First-principles data

1. ε-VPO5 (Cc, monoclinic), Si_{P}, substituted fraction x = 1/4: B3LYP (remark: doubtful: the run may have ended in a false, metastable or unconverged electronic or spin state) calculated largest energy gap near the Fermi level 2.882 eV, calculated energy gap between occupied and unoccupied states 0.000 eV, net μ_spin per cell 0.250 μB, largest single-site spin moment (m_max) 0.084 μB
2. inverse spinel Mg2TiO4 (Imma, orthorhombic), Mg_{Ti}^×, supercell size: 28 atoms: r2SCANh calculated largest energy gap near the Fermi level 2.945 eV, calculated energy gap between occupied and unoccupied states 0.000 eV, net μ_spin per cell 2 μB, largest single-site spin moment (m_max) 0.338 μB
3. hexagonal W3MoS2Se6 (P-6m2, hexagonal), S_{i}^×, supercell size: 36 atoms: TPSSh calculated largest energy gap near the Fermi level 0.898 eV, calculated energy gap between occupied and unoccupied states 0.898 eV
4. orthorhombic CsC2N2I3 (Pmmn, orthorhombic), O_{N}, substituted fraction x = 1/8: DD-RSH-CAM (remark: doubtful) calculated largest energy gap near the Fermi level 3.021 eV
5. wurtz-stannite Cu2CdSiSe4: GAM calculated largest energy gap near the Fermi level 0.709 eV, calculated energy gap between occupied and unoccupied states 0.709 eV
6. monoclinic LaAlGeO5 (C2/c, monoclinic): r²SCAN calculated largest energy gap near the Fermi level 4.427 eV, calculated energy gap between occupied and unoccupied states 4.427 eV
7. rhombohedral MgV2HfO6 (R3, rhombohedral), Sb_{Hf}, substituted fraction x = 1/4: PBE0-1/3 (remark: doubtful) calculated largest energy gap near the Fermi level 2.714 eV
8. wurtzite-derived ZnSiN2, Co_{Zn}, substituted fraction x = 1/8: GGA-PBEsol calculated largest energy gap near the Fermi level 0.890 eV, calculated energy gap between occupied and unoccupied states 0.890 eV